First-principles data

Zr2Ag3Ge (Pmm2) was studied in N12, where its density of states within about 0.2 eV of the Fermi energy equals 0.420 states/eV per atom.
Within PBEsol, InAlS2 (I4/mcm) is found to have a volume of 22.1 Å3/atom.
Within r2SCAN, the Ru-Co compound RuCo5 (P-62m) (remark: doubtful) is found to have a softest optical mode frequency at q = 0 (negative if unstable) of -496.6 1/cm.
WTiAl10 (P312) was studied in PET-OMat-S (machine-learned potential), where its shear modulus (VRH average) equals 76.36 GPa, its Young's modulus E in the Hill approximation equals 184.7 GPa, its single-crystal elastic constant C11 equals 187.2 GPa, its single-crystal elastic constant C12 equals 56.11 GPa, its single-crystal elastic constant C13 equals 63.30 GPa and its single-crystal elastic constant C33 equals 218.2 GPa.